{"compound": "orthorhombic ordered Sc0.5In0.5N(1 0 0) surface", "space_group": "Pmma, orthorhombic", "system": "11.3 Å thin film", "method": "LDA", "workfunction [eV]": 4.2}
{"compound": "Sm-type lithium(0001) surface", "system": "22.3 Å thin film", "lab value": "Li (Im-3m): work function = 2.93 eV (polycrystal, field emission)", "method": "r2SCAN", "workfunction [eV]": 3.3}